First-principles data

Compound; Space group; Method; Remark; Heat of formation [eV/atom]
Mg6 S1 Te5; P31m, No. 157; DFT-PBEsol; -; -0.91
Ac1 Se2 Tl1; R-3m, No. 166; DFT-PBEsol; -; -1.37
antiperovskite Mn3AgN; -; DFT-r2SCAN; not the ground state; -0.34
As4 Be1 Sn2 Zn1; I-42m, No. 121; DFT-PBEsol; -; -0.15
Hg3 Se1 Te2; P6_3mc, No. 186; WC; -; -0.14
Mg2RuZn; Imm2; DFT-PBEsol; -; -0.02
Ga2 Hf1 N2 Ti3; P3m1, No. 156; DFT-r2SCAN; -; -1.28
Ag6 In1 Sn1; Fm-3m, No. 225; WC; doubtful: it includes the strain energy of another functional's geometry; -0.03
Ge3Ga3Sb3Se2S; P31m; HSE06+D3(BJ); -; -0.26
Na2TlInF6; R3; DFT-PBEsol; -; -2.45
Ca1 I3 K1; R-3, No. 148; DFT-PBEsol; -; -1.74
Ag2BiGaO4; P-3m1; MS-B86bl; -; -0.71